Simulation summary

When NaLiCd2Al2F12 (P312) is calculated with r²SCAN+rVV10, the volume is 12 Å3/atom.
When Mg2Co12Ni8AlB6 (F-43m) is calculated with DFT-r2SCAN, the volume is 10 Å3/atom.
When cubic zirconium vanadate (Pa-3) is calculated with DFT-HSE06, the volume is 18 Å3/atom.
We ran DFT-r2SCAN on TaNiTe2 (Pmna) and found that its volume is 24 Å3/atom.
We ran DFT-r2SCAN on Zn2ScSbO6 (R3) and found that its volume is 11 Å3/atom.
When FeZrF6 (Immm) is calculated with r²SCAN+U, the volume is 17 Å3/atom.
We ran DFT-r2SCAN on NiPd4 (I4/mmm) and found that its volume is 14 Å3/atom.
When CsTa13GaBi4 (P2/m) is calculated with DFT-r2SCAN, the volume is 24 Å3/atom.
We ran r²SCAN+rVV10 on YBiAsCl3 (P-3) and found that its volume is 31 Å3/atom.
We ran r²SCANh on K9Ti5ON9 (Ima2) and found that its volume is 19 Å3/atom.
We ran r²SCAN+rVV10 on Ca2Ni3 (P-3m1) and found that its volume is 22 Å3/atom.
We ran DFT-r2SCAN on KCa6Bi2SeCl5 (I4mm) and found that its volume is 30 Å3/atom.
We ran r²SCAN+rVV10 on Bi2S (P-3m1) and found that its volume is 30 Å3/atom.
We ran DFT-r2SCAN on InAl2Cl7 (C2) and found that its volume is 31 Å3/atom.
We ran r²SCAN+rVV10 on Zn11SnTe8Se4 (P1) and found that its volume is 27 Å3/atom.
We ran HSE06+D3 on W4(N2H)(N3)23 (P1) and found that its volume is 15 Å3/atom.
We ran DFT-r2SCAN on Heusler Ru2HfSn and found that its volume is 16 Å3/atom.
When Ba2DyTaO6 (I4/m) is calculated with DFT-r2SCAN, the volume is 15 Å3/atom.
When Zr5Si2B4N2 (P-3m1) (no spin) is calculated with DFT-r2SCAN, the volume is 12 Å3/atom.
We ran DFT-r2SCAN on Hf2Zr4Ru5Pt2 (I4/mmm) and found that its volume is 17 Å3/atom.
When Cu2Ga2W3MoO16 (P1) is calculated with DFT-HSE06, the volume is 11 Å3/atom.
When LiCd2InSe2S2 (Pmc2_1) is calculated with r²SCAN+rVV10, the volume is 25 Å3/atom.
When Y10Ga2TeS7 (Pm) is calculated with DFT-PBEsol, the volume is 22 Å3/atom.
We ran DFT-r2SCAN on Zr2O3(TeO3) (P2_1) and found that its volume is 13 Å3/atom.